{"compound": "K2NiF4-type calcium orthogermanate", "system": "V_Ge defect, at the allowed chemical potentials that minimize its formation energy", "method": "r2SCAN with HSE06 band edges", "E_form (E_F at midgap) [eV]": 1.97}
{"compound": "zinc-blende ZnS", "space_group": "F-43m, no. 216", "system": "P_S defect, at the allowed chemical potentials that minimize its formation energy", "method": "r2SCAN with HSE06 band edges", "E_form (E_F at midgap) [eV]": 0.64}
{"compound": "ordered W₀.₅Mo₀.₅Se₂", "space_group": "Cmm2, no. 35", "system": "V_Mo defect, at the allowed chemical potentials that minimize its formation energy", "method": "r2SCAN+rVV10 with HSE06 band edges", "remark": "further charges may be stable", "E_form (E_F at midgap) [eV]": 3.11}
{"compound": "KZn4P3", "space_group": "R-3m", "system": "Ni on Zn's site, site 6c at 0 0 0.2, in the growth that favours it most", "method": "r2SCAN with HSE06 band edges", "E_form (E_F at midgap) [eV]": 0.71}
{"compound": "Bi₂Te₃ (bismuth telluride)", "space_group": "C2/m, no. 12", "system": "Mg_Bi defect, most favourable growth environment for this defect, position 4i, (x, y, z) = (0.23, 0, 0.69)", "method": "r2SCAN+rVV10 with HSE06 band edges", "E_form (E_F at midgap) [eV]": 0.64}
{"compound": "IrSb₂ (iridium antimonide)", "space_group": "P2₁/c, no. 14", "system": "Sn_Sb defect, Wyckoff site 4e at 0.35, 0.13, 0.62, growth conditions giving the lowest defect formation energy", "method": "r2SCAN with HSE06 band edges", "E_form (E_F at midgap) [eV]": 0.13}
{"compound": "Ba2In5P5", "space_group": "Pnma", "system": "O on P's site, site 4c at 0.38 0.25 0.51, in the growth that favours it most", "method": "r2SCAN+rVV10 with HSE06 band edges", "E_form (E_F at midgap) [eV]": 2.38}
{"compound": "α-triphosphorus pentanitride", "space_group": "C2/c, no. 15", "system": "V_N defect, Wyckoff site 8f, x = 0.13, y = 0.36, z = 0.19, chemical potentials fixed by the decomposition phases", "method": "r2SCAN with HSE06 band edges", "remark": "further charges may be stable", "E_form (E_F at midgap) [eV]": 2.24}
{"compound": "orthorhombic lanthanum indate", "space_group": "Pnma, no. 62", "system": "Sn_In defect, at the allowed chemical potentials that minimize its formation energy", "method": "r2SCAN with HSE06 band edges", "remark": "further charges may be stable", "E_form (E_F at midgap) [eV]": -0.65}
{"compound": "SrBi₂Nb₂O₉ (strontium bismuth niobate)", "space_group": "Cmc2₁, no. 36", "system": "N_O defect, 8b position, fractional coordinates 0.08, 0.48, 0.2, optimal growth conditions for forming the defect", "method": "r2SCAN with HSE06 band edges", "remark": "further charges may be stable", "E_form (E_F at midgap) [eV]": 3.36}
{"compound": "NaDySe₂ (sodium dysprosium selenide)", "space_group": "R-3m, no. 166", "system": "Seᵢ defect, at the allowed chemical potentials that minimize its formation energy", "method": "r2SCAN+rVV10 with HSE06 band edges", "remark": "further charges may be stable", "E_form (E_F at midgap) [eV]": 1.90}
{"compound": "Mg6CdZnO8", "space_group": "P4/mmm", "system": "Mg on Zn's site, in the growth that favours it most", "method": "r2SCAN with HSE06 band edges", "remark": "Its formation energy is below zero at every Fermi level, so either the crystal takes up this defect in bulk, or a competing phase that would limit it isn't listed", "E_form (E_F at midgap) [eV]": -0.29}
{"compound": "chalcopyrite lithium aluminum telluride", "system": "F_Te defect, at the allowed chemical potentials that minimize its formation energy", "method": "r2SCAN+rVV10 with HSE06 band edges", "E_form (E_F at midgap) [eV]": 2.07}
{"compound": "bixbyite indium oxide", "system": "Ce_In defect, position 24d, fractional coordinates 0.28, 0, 0.25, growth limit with the lowest E_form for this defect", "method": "r2SCAN with HSE06 band edges", "remark": "further charges may be stable", "E_form (E_F at midgap) [eV]": -0.69}
{"compound": "DyNiBi", "space_group": "F-43m", "system": "Sb on Bi's site, in the growth that favours it most", "method": "r2SCAN with HSE06 band edges", "E_form (E_F at midgap) [eV]": 0.01}
{"compound": "La₂MgNiO₆ (lanthanum magnesium nickel oxide)", "space_group": "R-3, no. 148", "system": "Ni_Mg defect, at the allowed chemical potentials that minimize its formation energy", "method": "r2SCAN with HSE06 band edges", "E_form (E_F at midgap) [eV]": 0.09}
{"compound": "YSc3O6", "space_group": "P21/m", "system": "Mg on Y's site, in the growth that favours it most", "method": "r2SCAN with HSE06 band edges", "E_form (E_F at midgap) [eV]": 0.70}
{"compound": "MgZnSe2", "space_group": "Pmn21", "system": "Mg vacancy, in the growth that favours it most", "method": "r2SCAN+rVV10 with HSE06 band edges", "E_form (E_F at midgap) [eV]": 1.49}
{"compound": "bodieite (Bi₂(SO₄)(TeO₃)₂)", "system": "N_O defect, 8f position, fractional coordinates 0.2, 0.39, 0.01, synthesis conditions most favouring the defect", "method": "r2SCAN with HSE06 band edges", "remark": "further charges may be stable", "E_form (E_F at midgap) [eV]": 2.94}
{"compound": "Ag₃NbS₄ (silver niobium sulfide)", "space_group": "P-43m, no. 215", "system": "Ti_Nb defect, at the allowed chemical potentials that minimize its formation energy", "method": "r2SCAN+rVV10 with HSE06 band edges", "remark": "further charges may be stable", "E_form (E_F at midgap) [eV]": 0.07}
{"compound": "Na2Ge3P3", "space_group": "C2/m", "system": "P vacancy, site 4i at 0.25 0 0.8, in the growth that favours it most", "method": "r2SCAN with HSE06 band edges", "E_form (E_F at midgap) [eV]": 1.50}
{"compound": "andalusite (Al₂SiO₅)", "system": "V_Al defect, Wyckoff site 4e at 0, 0, 0.24, growth conditions giving the lowest defect formation energy", "method": "r2SCAN with HSE06 band edges", "E_form (E_F at midgap) [eV]": 3.04}
{"compound": "GeP2", "space_group": "Pbam", "system": "S on P's site, site 4g at 0.16 0.3 0, in the growth that favours it most", "method": "r2SCAN+rVV10 with HSE06 band edges", "E_form (E_F at midgap) [eV]": 0.67}
{"compound": "kesterite CZTSe", "space_group": "I-4, no. 82", "system": "Sn_Zn defect, at the allowed chemical potentials that minimize its formation energy", "method": "r2SCAN with HSE06 band edges", "remark": "further charges may be stable", "E_form (E_F at midgap) [eV]": 0.82}